Crystal & Symmetry & System & Functional & Remark & Result \\
\hline
RhTaTe$_{4}$ & #31 & r2SCAN-relaxed structure, a < b < c & r2SCAN + Boltzmann transport with a constant mean free path & this method missed its lab check; without dispersion, so weakly bound layers or chains may lie too far apart; its Fermi surface is small, so slight doping could change this greatly; the bands' parts of the mean Hall coefficient nearly cancel, so unequal scattering could change even its sign; so anisotropic that a polycrystal's value can lie far from the mean & initial slope dρ_H/dB of the ordinary Hall resistivity for B ∥ a at 295 K (negative if electron-like) 261 ×10⁻¹⁰ m³/C; ordinary low-field Hall coefficient R$_{H}$ for B ∥ b at 295 K (negative for electrons) 135 ×10⁻¹⁰ m³/C; ordinary weak-field Hall coefficient at 295 K with the field along the c axis (negative for electron-like carriers) -110 ×10⁻¹⁰ m³/C; directional mean of the ordinary Hall coefficient for ω$_{cτ}$ ≪ 1 at 295 K (R$_{H}$ < 0 for electrons) 95.4 ×10⁻¹⁰ m³/C \\
Ir$_{3}$Hf & #221 & crystal structure from r2SCAN & r2SCAN + SOC + Boltzmann transport with a constant relaxation time & the same calculation in r2SCAN missed its lab check on Hall coefficients for a constant mean free path & low-field ordinary Hall constant at 295 K (positive if hole-like) 2.27 ×10⁻¹⁰ m³/C \\
CsCl-type YTl & Pm-3m & r2SCAN structure & r2SCAN + SOC + Boltzmann transport with a constant relaxation time & the same calculation in r2SCAN missed its lab check on Hall coefficients for a constant mean free path & low-field ordinary Hall constant at 295 K (positive if hole-like) -9.85 ×10⁻¹⁰ m³/C \\
Pd$_{2}$Ca$_{5}$ & #15 & r²SCAN geometry, b < c < a setting & r2SCAN + SOC + Boltzmann transport with a constant mean free path & the same calculation in r2SCAN missed its lab check & directional mean of the ordinary Hall coefficient for ω$_{cτ}$ ≪ 1 at 295 K (R$_{H}$ < 0 for electrons) -3.59 ×10⁻¹⁰ m³/C \\
ReYB$_{4}$ & #55 & r2SCAN-relaxed structure, c < a < b & PBEsol + Boltzmann transport with a constant relaxation time & the same calculation in r2SCAN missed its lab check on Hall coefficients for a constant mean free path; the mean Hall coefficient's sign depends on the scattering that is assumed & initial slope dρ_H/dB of the ordinary Hall resistivity for B ∥ a at 295 K (negative if electron-like) -0.715 ×10⁻¹⁰ m³/C; ordinary low-field Hall coefficient R$_{H}$ for B ∥ b at 295 K (negative for electrons) 0.481 ×10⁻¹⁰ m³/C; ordinary weak-field Hall coefficient at 295 K with the field along the c axis (negative for electron-like carriers) 0.047 ×10⁻¹⁰ m³/C; directional mean of the ordinary Hall coefficient for ω$_{cτ}$ ≪ 1 at 295 K (R$_{H}$ < 0 for electrons) -0.062 ×10⁻¹⁰ m³/C \\
YCI & #12 & structure optimized with r2SCAN, axes chosen so that c > a > b & r2SCAN + SOC + Boltzmann transport with a constant mean free path & the same calculation in r2SCAN missed its lab check; without dispersion, so weakly bound layers or chains may lie too far apart; so anisotropic that a polycrystal's value can lie far from the mean; numerically unsure, as it hardly conducts in one direction & directional mean of the ordinary Hall coefficient for ω$_{cτ}$ ≪ 1 at 295 K (R$_{H}$ < 0 for electrons) 20.8 ×10⁻¹⁰ m³/C \\
In$_{4}$IrSr & #51 & r²SCAN geometry, b < c < a setting & PBEsol + Boltzmann transport with a constant relaxation time & the same calculation in r2SCAN missed its lab check on Hall coefficients for a constant mean free path & initial slope dρ_H/dB of the ordinary Hall resistivity for B ∥ a at 295 K (negative if electron-like) 10.1 ×10⁻¹⁰ m³/C; ordinary low-field Hall coefficient R$_{H}$ for B ∥ b at 295 K (negative for electrons) 10.6 ×10⁻¹⁰ m³/C; ordinary weak-field Hall coefficient at 295 K with the field along the c axis (negative for electron-like carriers) 6.79 ×10⁻¹⁰ m³/C; directional mean of the ordinary Hall coefficient for ω$_{cτ}$ ≪ 1 at 295 K (R$_{H}$ < 0 for electrons) 9.15 ×10⁻¹⁰ m³/C \\
NiAs-type PtSb & #194 & crystal structure from r2SCAN & r2SCAN + Boltzmann transport with a constant relaxation time & this method missed its lab check on Hall coefficients for a constant mean free path & initial slope dρ_H/dB of the ordinary Hall resistivity for B ∥ a at 295 K (negative if electron-like) -0.053 ×10⁻¹⁰ m³/C; ordinary weak-field Hall coefficient at 295 K with the field along the c axis (negative for electron-like carriers) -1.79 ×10⁻¹⁰ m³/C; directional mean of the ordinary Hall coefficient for ω$_{cτ}$ ≪ 1 at 295 K (R$_{H}$ < 0 for electrons) -0.632 ×10⁻¹⁰ m³/C \\
HfRhGe & P-62m & r2SCAN structure & HSE06 + Boltzmann transport with a constant mean free path & the same calculation in r2SCAN missed its lab check & initial slope dρ_H/dB of the ordinary Hall resistivity for B ∥ a at 295 K (negative if electron-like) 2.35 ×10⁻¹⁰ m³/C; ordinary weak-field Hall coefficient at 295 K with the field along the c axis (negative for electron-like carriers) 9.78 ×10⁻¹⁰ m³/C; directional mean of the ordinary Hall coefficient for ω$_{cτ}$ ≪ 1 at 295 K (R$_{H}$ < 0 for electrons) 4.83 ×10⁻¹⁰ m³/C \\
Y2CdGe2 & P4/mbm & r2SCAN structure & r2SCAN + SOC + Boltzmann transport with a constant relaxation time & the same calculation in r2SCAN missed its lab check on Hall coefficients for a constant mean free path; a component's sign depends on the scattering that is assumed & initial slope dρ_H/dB of the ordinary Hall resistivity for B ∥ a at 295 K (negative if electron-like) 1.08 ×10⁻¹⁰ m³/C; ordinary weak-field Hall coefficient at 295 K with the field along the c axis (negative for electron-like carriers) 27.6 ×10⁻¹⁰ m³/C; directional mean of the ordinary Hall coefficient for ω$_{cτ}$ ≪ 1 at 295 K (R$_{H}$ < 0 for electrons) 9.92 ×10⁻¹⁰ m³/C \\
Hg3Tl & Pm-3m & r2SCAN structure & PBEsol + Boltzmann transport with a constant relaxation time & the same calculation in r2SCAN missed its lab check on Hall coefficients for a constant mean free path & low-field ordinary Hall constant at 295 K (positive if hole-like) -4.41 ×10⁻¹⁰ m³/C \\
NiZnSb & F-43m & r2SCAN structure & LAK + Boltzmann transport with a constant relaxation time & the same calculation in r2SCAN missed its lab check on Hall coefficients for a constant mean free path & low-field ordinary Hall constant at 295 K (positive if hole-like) 1.44 ×10⁻¹⁰ m³/C \\